First-principles data

1. hydroxylated α-cristobalite SiO$_{2}$(101) (4.9 single silanols/nm²) after adsorption of 0.6 HCl/nm², removal of one surface atom as H2O(g), simulation cell with a 1.63 nm² cross-section parallel to the surface: HSE06//r2SCAN+rVV10 (remark: not checked against measurements; an upper bound) ΔE$_{removal}$ at the most favorable site found, with any ligands drawn from the surface 0.52 eV
2. Cl-covered Al(110) at a coverage of 1.1 Cl atoms/nm², starting from the clean surface, removal of one surface atom as AlCl(g), simulation cell with a 0.90 nm² cross-section parallel to the surface: rev-vdW-DF2//r2SCAN+rVV10 (remark: not checked against measurements; an upper bound) ΔE$_{removal}$ at the most favorable site found, with any ligands drawn from the surface 2.03 eV
3. Br-covered Pt(111) at a coverage of 15.0 Br atoms/nm², starting from the clean surface, removal of one surface atom as PtBr2(g), simulation cell with a 0.80 nm² cross-section parallel to the surface: r2SCAN+rVV10 (remark: not checked against measurements; a rebuilt layer, which a real surface needn't reach; an upper bound) ΔE$_{removal}$ at the most favorable site found, with any ligands drawn from the surface 2.54 eV
4. F-covered Cu(110) at a coverage of 16.7 F atoms/nm², starting from the clean surface, removal of one surface atom as Cu(g), simulation cell with a 0.72 nm² cross-section parallel to the surface: r2SCAN+rVV10 (remark: not checked against measurements; a rebuilt layer, which a real surface needn't reach; an upper bound) ΔE$_{removal}$ at the most favorable site found, with any ligands drawn from the surface 4.42 eV
5. initially bare InP(110), after adsorbing 4.1 HF per nm², removal of one surface atom as PF3(g), 1.47 nm² cell: HSE06//r2SCAN+rVV10 (remark: not checked against measurements; a rebuilt layer, which a real surface needn't reach; an upper bound) ΔE$_{removal}$ at the most favorable site found, with any ligands drawn from the surface 1.82 eV
6. initially bare Si0.5Ge0.5(100), with buckled dimers (p(2×2)), after adsorbing 1.6 HCl per nm², removal of one surface atom as SiCl(g), simulation cell with a 1.23 nm² cross-section parallel to the surface: HSE06//r2SCAN+rVV10 (remark: not checked against measurements; an upper bound; one random arrangement of the alloy) ΔE$_{removal}$ at the most favorable site found, with any ligands drawn from the surface 4.90 eV
7. 4H-SiC(0001), with one H on each top Si atom, after adsorbing 3.1 HF per nm², removal of one surface atom as SiF(g), simulation cell with a 0.98 nm² cross-section parallel to the surface: r2SCAN+rVV10 (remark: not checked against measurements; a rebuilt layer, which a real surface needn't reach; an upper bound; on the hexagonally stacked one of this polytype's two terraces) ΔE$_{removal}$ at the most favorable site found, with any ligands drawn from the surface 9.30 eV
8. AlN(10-10), with one OH on each top Al and one H on each top N, after replacing 6.5 OH per nm² by Cl, removal of one surface atom as AlCl3(g), 0.93 nm² cell: r2SCAN+rVV10 (remark: not checked against measurements; an upper bound; the starting surface has a lower form) ΔE$_{removal}$ at the most favorable site found, with any ligands drawn from the surface 6.46 eV
9. Cl-terminated Si(111) (one Cl per top Si atom) with 7.8 Cl per nm² replaced by F, removal of one surface atom as SiF4(g), simulation cell with a 1.15 nm² cross-section parallel to the surface: r2SCAN+rVV10 (remark: not checked against measurements; an upper bound) ΔE$_{removal}$ at the most favorable site found, with any ligands drawn from the surface 4.76 eV
10. initially bare α-Al2O3(0001), after replacing 2.9 O per nm² by 2 F each, removal of one surface atom as AlF3(g), 1.37 nm² cell: rev-vdW-DF2//r2SCAN+rVV10 (remark: not checked against measurements; an upper bound) ΔE$_{removal}$ at the most favorable site found, with any ligands drawn from the surface 5.26 eV
11. clean (110) surface of rutile-phase TiO$_{2}$ following HBr adsorption to a coverage of 3.5 molecules/nm², removal of one surface atom as H2O(g), simulation cell with a 1.15 nm² cross-section parallel to the surface: r2SCAN+rVV10 (remark: not checked against measurements; an upper bound; sensitive to the slab's thickness) ΔE$_{removal}$ at the most favorable site found, with any ligands drawn from the surface 2.38 eV
12. F-adsorbed diamond(100) (θ = 23.7 F/nm², clean starting surface: 2×1, symmetric dimers), removal of one surface atom as CF3(g), simulation cell with a 1.01 nm² cross-section parallel to the surface: HSE06//r2SCAN+rVV10 (remark: not checked against measurements; a rebuilt layer, which a real surface needn't reach; an upper bound; r2SCAN+rVV10's magnetism here may be an artefact) ΔE$_{removal}$ at the most favorable site found, with any ligands drawn from the surface 3.26 eV